First-principles data

NbRu2Fe (P4/mmm), (110) surface, 8.8 Å film by PBEsol => electron work function 4.73 eV
Fr2BiF6, (10-11) film, about 8 Å thick (on the ordered crystal's own axes), with Cl for the outermost F by HSE06 (remark: doubtful) => electron work function 6.65 eV
In6GaBi2, (001)-oriented film, about 8 Å thick (on the ordered crystal's own axes), with Hg for the outermost In by r2SCAN (remark: doubtful) => electron work function 4.27 eV
(10-10)-oriented ZrNi2Sn surface (P63/mmc), 3.7 Å film by r2SCAN+rVV10 => electron work function 3.69 eV
Hf6Si2P (P-62m), (10-10) surface, 18.6 Å film by r2SCAN+SOC => electron work function 3.95 eV
(010)-oriented Y3Ag2Si4 surface (C2/m), 6.3 Å film by r2SCAN => electron work function 3.86 eV
(010)-oriented CoMnS3 surface (P21/m), 6.5 Å film by r2SCAN (remark: doubtful) => electron work function 5.45 eV
Al5Se8 (F-43m), (001) surface, 5.2 Å film by HISS (remark: doubtful) => electron work function 6.38 eV